{"compound": "rock-salt BaO with 1 Ca for Ba in 16 formula units", "system": "stress-free, space group R3m, pseudocubic axes a ≤ b ≤ c", "method": "LDA", "remark": "not checked against measurements; includes local shifts around the defects", "mean polar off-centring of barium along the a axis [Å]": 0.046, "average b-axis polar displacement of barium atoms [Å]": 0.046, "mean Ba polar displacement ⟨u_c⟩ [Å]": 0.046}